Relaxed structures from a DFT study of CH3CH2OH adsorbed on Mo(110) precovered with 8.9 Cl per nm²

They can include metastable forms and reference structures, such as a clean host or a free molecule. Learned potentials proposed many of the starting structures, and made any amorphous part.

A slab (C2Cl10H6Mo64O), relaxed in rev-vdW-DF2 with the first 32 atoms held:
83
Lattice="10.9074 0 0 -3.6358 10.2836 0 0 0 25" pbc="T T F"
Mo 0 0 6
Mo 2.727 0 6
Mo 5.454 0 6
Mo 8.181 0 6
Mo -0.909 2.571 6
Mo 1.818 2.571 6
Mo 4.545 2.571 6
Mo 7.272 2.571 6
Mo -1.818 5.142 6
Mo 0.909 5.142 6
Mo 3.636 5.142 6
Mo 6.363 5.142 6
Mo -2.727 7.713 6
Mo 0 7.713 6
Mo 2.727 7.713 6
Mo 5.454 7.713 6
Mo 0.909 1.285 8.226
Mo 3.636 1.285 8.226
Mo 6.363 1.285 8.226
Mo 9.089 1.285 8.226
Mo 0 3.856 8.226
Mo 2.727 3.856 8.226
Mo 5.454 3.856 8.226
Mo 8.181 3.856 8.226
Mo -0.909 6.427 8.226
Mo 1.818 6.427 8.226
Mo 4.545 6.427 8.226
Mo 7.272 6.427 8.226
Mo -1.818 8.998 8.226
Mo 0.909 8.998 8.226
Mo 3.636 8.998 8.226
Mo 6.363 8.998 8.226
Mo -0.893 2.572 10.429
Mo 7.284 2.562 10.443
Mo -1.816 5.141 10.437
Mo 3.62 5.153 10.417
Mo 0.013 7.704 10.396
Mo 1.819 10.282 10.438
Mo 4.548 10.268 10.427
Mo 2.708 0.025 10.504
Mo 10.893 0.009 10.517
Mo 1.817 2.565 10.478
Mo 4.544 2.561 10.491
Mo 6.373 5.145 10.491
Mo 0.927 5.163 10.467
Mo 2.713 7.69 10.468
Mo 5.459 7.715 10.477
Mo 8.151 7.723 10.503
Mo -0.038 3.811 12.499
Mo 3.667 9.051 12.5
Mo 3.659 1.267 12.622
Mo 9.096 1.282 12.623
Mo 5.4 3.894 12.565
Mo 7.297 6.412 12.618
Mo -0.891 6.473 12.645
Mo -1.77 8.965 12.552
Mo 0.871 8.965 12.646
Mo 6.4 1.331 12.655
Mo 8.152 3.805 12.663
Mo 2.77 3.876 12.675
Mo 1.814 6.43 12.661
Mo 4.538 6.38 12.673
Mo 0.863 1.312 12.875
Mo 6.323 9.035 12.869
Cl 4.971 0.257 14.538
Cl 8.682 5.513 14.536
Cl 2.539 2.265 14.598
Cl -0.626 2.488 14.595
Cl 6.532 3.094 14.607
Cl 3.073 5.533 14.621
Cl 5.983 7.129 14.596
Cl 0.502 7.35 14.604
Cl 4.725 10.046 14.605
Cl -2.805 9.694 14.658
H 2.955 8.324 16.378
H 5.343 8.888 16.873
H 4.617 6.632 17.23
C 2.964 8.02 17.438
H 2.204 7.233 17.561
C 4.337 7.51 17.846
O 5.35 8.517 17.773
H 2.674 8.887 18.048
H 4.332 7.183 18.895

A slab (C2Cl10H6Mo64O), relaxed in rev-vdW-DF2 with the first 32 atoms held:
83
Lattice="10.9074 0 0 -3.6358 10.2836 0 0 0 25" pbc="T T F"
Mo 0 0 6
Mo 2.727 0 6
Mo 5.454 0 6
Mo 8.181 0 6
Mo -0.909 2.571 6
Mo 1.818 2.571 6
Mo 4.545 2.571 6
Mo 7.272 2.571 6
Mo -1.818 5.142 6
Mo 0.909 5.142 6
Mo 3.636 5.142 6
Mo 6.363 5.142 6
Mo -2.727 7.713 6
Mo 0 7.713 6
Mo 2.727 7.713 6
Mo 5.454 7.713 6
Mo 0.909 1.285 8.226
Mo 3.636 1.285 8.226
Mo 6.363 1.285 8.226
Mo 9.089 1.285 8.226
Mo 0 3.856 8.226
Mo 2.727 3.856 8.226
Mo 5.454 3.856 8.226
Mo 8.181 3.856 8.226
Mo -0.909 6.427 8.226
Mo 1.818 6.427 8.226
Mo 4.545 6.427 8.226
Mo 7.272 6.427 8.226
Mo -1.818 8.998 8.226
Mo 0.909 8.998 8.226
Mo 3.636 8.998 8.226
Mo 6.363 8.998 8.226
Mo 8.165 0.005 10.433
Mo -0.889 2.568 10.425
Mo 9.073 5.139 10.446
Mo 3.624 5.152 10.415
Mo 0.013 7.698 10.408
Mo 2.709 0.024 10.5
Mo 10.898 0.02 10.486
Mo 4.565 2.545 10.506
Mo 1.818 2.569 10.462
Mo 7.274 2.551 10.474
Mo 0.918 5.168 10.467
Mo 6.356 5.159 10.476
Mo 2.72 7.688 10.471
Mo 5.462 7.718 10.453
Mo 8.177 7.71 10.492
Mo 1.82 10.281 10.471
Mo -0.034 3.808 12.507
Mo 3.688 9.055 12.508
Mo 3.635 1.276 12.607
Mo 2.753 3.88 12.648
Mo 5.421 3.881 12.569
Mo 8.165 3.879 12.576
Mo -1.768 8.96 12.559
Mo 0.878 8.959 12.646
Mo 6.391 9.039 12.642
Mo 9.073 1.317 12.655
Mo 1.813 6.423 12.66
Mo 4.549 6.399 12.674
Mo 7.258 6.428 12.661
Mo -0.918 6.45 12.682
Mo 0.871 1.309 12.87
Mo 6.425 1.309 12.9
Cl 7.912 0.102 14.602
Cl 4.774 0.225 14.574
Cl 2.512 2.306 14.584
Cl -0.611 2.473 14.576
Cl 3.121 5.547 14.599
Cl 8.6 5.503 14.571
Cl 0.495 7.286 14.604
Cl 5.912 7.293 14.592
Cl -2.831 9.724 14.637
Cl 6.253 3.1 14.75
H 7.959 3.23 16.602
H 9.214 1.232 17.081
H 6.696 1.226 17.301
O 8.608 3.221 17.329
C 8.702 1.88 17.82
C 7.35 1.29 18.186
H 7.468 0.271 18.588
H 9.352 1.941 18.705
H 6.846 1.909 18.942

A slab (C2Cl10H6Mo64O), relaxed in rev-vdW-DF2 with the first 32 atoms held:
83
Lattice="10.9074 0 0 -3.6358 10.2836 0 0 0 25" pbc="T T F"
Mo 0 0 6
Mo 2.727 0 6
Mo 5.454 0 6
Mo 8.181 0 6
Mo -0.909 2.571 6
Mo 1.818 2.571 6
Mo 4.545 2.571 6
Mo 7.272 2.571 6
Mo -1.818 5.142 6
Mo 0.909 5.142 6
Mo 3.636 5.142 6
Mo 6.363 5.142 6
Mo -2.727 7.713 6
Mo 0 7.713 6
Mo 2.727 7.713 6
Mo 5.454 7.713 6
Mo 0.909 1.285 8.226
Mo 3.636 1.285 8.226
Mo 6.363 1.285 8.226
Mo 9.089 1.285 8.226
Mo 0 3.856 8.226
Mo 2.727 3.856 8.226
Mo 5.454 3.856 8.226
Mo 8.181 3.856 8.226
Mo -0.909 6.427 8.226
Mo 1.818 6.427 8.226
Mo 4.545 6.427 8.226
Mo 7.272 6.427 8.226
Mo -1.818 8.998 8.226
Mo 0.909 8.998 8.226
Mo 3.636 8.998 8.226
Mo 6.363 8.998 8.226
Mo -0.893 2.573 10.427
Mo 7.285 2.562 10.444
Mo -1.815 5.142 10.439
Mo 3.62 5.153 10.417
Mo 0.013 7.704 10.396
Mo 1.819 10.281 10.438
Mo 4.549 10.268 10.427
Mo 2.707 0.025 10.503
Mo 10.892 0.01 10.518
Mo 1.817 2.565 10.477
Mo 4.545 2.561 10.49
Mo 6.373 5.145 10.492
Mo 0.928 5.163 10.466
Mo 2.714 7.689 10.467
Mo 5.459 7.715 10.478
Mo 8.151 7.723 10.503
Mo -0.038 3.81 12.499
Mo 3.667 9.05 12.499
Mo 3.658 1.268 12.618
Mo 9.097 1.281 12.629
Mo 5.401 3.894 12.565
Mo 7.295 6.412 12.621
Mo -0.89 6.472 12.643
Mo -1.769 8.963 12.551
Mo 0.874 8.963 12.643
Mo 6.401 1.332 12.656
Mo 8.15 3.803 12.664
Mo 2.77 3.875 12.674
Mo 1.813 6.431 12.661
Mo 4.54 6.38 12.674
Mo 0.862 1.31 12.874
Mo 6.326 9.034 12.872
Cl 4.967 0.263 14.534
Cl 8.682 5.514 14.535
Cl 2.538 2.264 14.596
Cl -0.625 2.489 14.595
Cl 6.532 3.093 14.61
Cl 3.074 5.528 14.617
Cl 5.979 7.134 14.599
Cl 0.506 7.351 14.62
Cl 4.726 10.053 14.59
Cl -2.801 9.693 14.659
H 3.186 7.951 16.374
H 0.935 8.918 16.861
H 6.474 0.05 17.133
C 3.388 8.253 17.415
H 4.466 8.461 17.499
O 1.162 9.24 17.751
C 2.572 9.48 17.788
H 3.141 7.407 18.071
H 2.783 9.787 18.823

A slab (C2Cl10H6Mo64O), relaxed in rev-vdW-DF2 with the first 32 atoms held:
83
Lattice="10.9074 0 0 -3.6358 10.2836 0 0 0 25" pbc="T T F"
Mo 0 0 6
Mo 2.727 0 6
Mo 5.454 0 6
Mo 8.181 0 6
Mo -0.909 2.571 6
Mo 1.818 2.571 6
Mo 4.545 2.571 6
Mo 7.272 2.571 6
Mo -1.818 5.142 6
Mo 0.909 5.142 6
Mo 3.636 5.142 6
Mo 6.363 5.142 6
Mo -2.727 7.713 6
Mo 0 7.713 6
Mo 2.727 7.713 6
Mo 5.454 7.713 6
Mo 0.909 1.285 8.226
Mo 3.636 1.285 8.226
Mo 6.363 1.285 8.226
Mo 9.089 1.285 8.226
Mo 0 3.856 8.226
Mo 2.727 3.856 8.226
Mo 5.454 3.856 8.226
Mo 8.181 3.856 8.226
Mo -0.909 6.427 8.226
Mo 1.818 6.427 8.226
Mo 4.545 6.427 8.226
Mo 7.272 6.427 8.226
Mo -1.818 8.998 8.226
Mo 0.909 8.998 8.226
Mo 3.636 8.998 8.226
Mo 6.363 8.998 8.226
Mo -0.895 2.572 10.43
Mo 7.285 2.561 10.446
Mo -1.815 5.141 10.44
Mo 3.62 5.153 10.417
Mo 0.013 7.704 10.396
Mo 1.818 10.282 10.438
Mo 4.547 10.265 10.424
Mo 2.708 0.024 10.503
Mo 10.892 0.01 10.519
Mo 1.817 2.565 10.479
Mo 4.544 2.561 10.489
Mo 6.374 5.144 10.492
Mo 0.927 5.163 10.466
Mo 2.714 7.688 10.467
Mo 5.46 7.715 10.476
Mo 8.152 7.722 10.503
Mo -0.037 3.813 12.499
Mo 3.667 9.049 12.499
Mo 3.656 1.269 12.621
Mo 9.087 1.27 12.631
Mo 5.401 3.892 12.565
Mo 7.298 6.409 12.621
Mo -0.887 6.473 12.646
Mo -1.769 8.962 12.551
Mo 0.876 8.968 12.644
Mo 6.397 1.331 12.653
Mo 8.151 3.802 12.667
Mo 2.77 3.878 12.672
Mo 1.813 6.434 12.661
Mo 4.544 6.38 12.673
Mo 0.857 1.306 12.865
Mo 6.323 9.028 12.871
Cl 4.965 0.264 14.542
Cl 8.69 5.51 14.534
Cl 2.528 2.268 14.594
Cl -0.649 2.466 14.569
Cl 6.527 3.099 14.616
Cl 3.088 5.549 14.611
Cl 5.987 7.129 14.602
Cl 0.51 7.359 14.618
Cl 4.719 10.03 14.601
Cl -2.799 9.693 14.662
O 0.569 4.525 16.607
H 0.781 5.447 16.837
H 3.103 3.654 17.167
H 0.804 2.653 17.328
C 0.994 3.678 17.682
C 2.461 3.858 18.035
H 2.661 4.886 18.378
H 0.36 3.841 18.573
H 2.748 3.173 18.848

A slab (C2Cl10H6Mo64O), relaxed in rev-vdW-DF2 with the first 32 atoms held:
83
Lattice="10.9074 0 0 -3.6358 10.2836 0 0 0 25" pbc="T T F"
Mo 0 0 6
Mo 2.727 0 6
Mo 5.454 0 6
Mo 8.181 0 6
Mo -0.909 2.571 6
Mo 1.818 2.571 6
Mo 4.545 2.571 6
Mo 7.272 2.571 6
Mo -1.818 5.142 6
Mo 0.909 5.142 6
Mo 3.636 5.142 6
Mo 6.363 5.142 6
Mo -2.727 7.713 6
Mo 0 7.713 6
Mo 2.727 7.713 6
Mo 5.454 7.713 6
Mo 0.909 1.285 8.226
Mo 3.636 1.285 8.226
Mo 6.363 1.285 8.226
Mo 9.089 1.285 8.226
Mo 0 3.856 8.226
Mo 2.727 3.856 8.226
Mo 5.454 3.856 8.226
Mo 8.181 3.856 8.226
Mo -0.909 6.427 8.226
Mo 1.818 6.427 8.226
Mo 4.545 6.427 8.226
Mo 7.272 6.427 8.226
Mo -1.818 8.998 8.226
Mo 0.909 8.998 8.226
Mo 3.636 8.998 8.226
Mo 6.363 8.998 8.226
Mo 7.256 2.578 10.425
Mo -1.816 5.14 10.437
Mo -0.001 7.719 10.401
Mo 1.833 10.274 10.38
Mo 0.007 0.009 10.48
Mo -0.892 2.572 10.481
Mo 1.805 2.577 10.521
Mo 4.554 2.577 10.468
Mo 0.905 5.133 10.469
Mo 3.631 5.134 10.478
Mo 6.339 5.148 10.486
Mo 2.741 7.721 10.468
Mo 5.442 7.72 10.461
Mo 8.169 7.723 10.471
Mo -0.927 10.281 10.483
Mo 4.538 10.274 10.47
Mo 3.713 1.241 12.531
Mo 9.123 1.361 12.539
Mo 1.766 6.371 12.546
Mo 6.353 1.284 12.628
Mo 2.713 3.787 12.649
Mo 8.117 3.949 12.587
Mo -1.005 6.448 12.588
Mo -1.782 8.956 12.626
Mo 0.94 8.986 12.615
Mo 3.598 9.041 12.649
Mo 6.368 8.991 12.65
Mo 5.457 3.885 12.698
Mo 4.532 6.401 12.675
Mo 7.239 6.481 12.67
Mo 0.906 1.278 12.844
Mo -0.022 3.868 12.85
Cl -1.49 4.945 14.531
Cl -0.359 8.037 14.548
Cl 2.715 1.918 14.646
Cl 6.85 2.833 14.551
Cl 1.541 4.946 14.588
Cl 4.83 8.211 14.58
Cl -3.057 9.653 14.594
Cl 2.258 9.981 14.589
Cl -0.616 2.093 14.661
Cl 4.567 4.957 14.818
O 7.102 6.39 14.947
H 6.275 5.863 15.114
H -2.32 7.236 16.082
C 7.547 6.921 16.224
H 6.944 7.813 16.463
H 8.026 4.983 17.083
C 7.419 5.87 17.311
H 6.373 5.555 17.439
H 7.763 6.292 18.267

A slab (Cl10Mo64), relaxed in rev-vdW-DF2 with the first 32 atoms held:
74
Lattice="10.9074 0 0 -3.6358 10.2836 0 0 0 25" pbc="T T F"
Mo 0 0 6
Mo 2.727 0 6
Mo 5.454 0 6
Mo 8.181 0 6
Mo -0.909 2.571 6
Mo 1.818 2.571 6
Mo 4.545 2.571 6
Mo 7.272 2.571 6
Mo -1.818 5.142 6
Mo 0.909 5.142 6
Mo 3.636 5.142 6
Mo 6.363 5.142 6
Mo -2.727 7.713 6
Mo 0 7.713 6
Mo 2.727 7.713 6
Mo 5.454 7.713 6
Mo 0.909 1.285 8.226
Mo 3.636 1.285 8.226
Mo 6.363 1.285 8.226
Mo 9.089 1.285 8.226
Mo 0 3.856 8.226
Mo 2.727 3.856 8.226
Mo 5.454 3.856 8.226
Mo 8.181 3.856 8.226
Mo -0.909 6.427 8.226
Mo 1.818 6.427 8.226
Mo 4.545 6.427 8.226
Mo 7.272 6.427 8.226
Mo -1.818 8.998 8.226
Mo 0.909 8.998 8.226
Mo 3.636 8.998 8.226
Mo 6.363 8.998 8.226
Mo -0.893 2.572 10.428
Mo 7.285 2.562 10.445
Mo -1.816 5.141 10.438
Mo 3.62 5.153 10.417
Mo 0.013 7.704 10.396
Mo 1.819 10.282 10.438
Mo 4.549 10.268 10.428
Mo 2.708 0.025 10.503
Mo 10.893 0.01 10.518
Mo 1.817 2.565 10.478
Mo 4.545 2.561 10.49
Mo 6.373 5.145 10.491
Mo 0.927 5.163 10.467
Mo 2.713 7.689 10.467
Mo 5.459 7.716 10.478
Mo 8.151 7.723 10.503
Mo -0.039 3.811 12.499
Mo 3.667 9.05 12.499
Mo 3.659 1.268 12.621
Mo 9.096 1.28 12.628
Mo 5.4 3.894 12.565
Mo 7.296 6.412 12.62
Mo -0.89 6.473 12.645
Mo -1.769 8.964 12.551
Mo 0.872 8.966 12.645
Mo 6.4 1.331 12.657
Mo 8.151 3.805 12.659
Mo 2.77 3.876 12.674
Mo 1.814 6.43 12.66
Mo 4.54 6.38 12.673
Mo 0.862 1.311 12.871
Mo 6.323 9.034 12.872
Cl 4.968 0.259 14.538
Cl 8.683 5.514 14.538
Cl 2.539 2.266 14.598
Cl -0.625 2.486 14.596
Cl 6.53 3.094 14.608
Cl 3.076 5.538 14.62
Cl 5.981 7.134 14.598
Cl 0.509 7.354 14.607
Cl 4.721 10.043 14.597
Cl -2.802 9.694 14.658
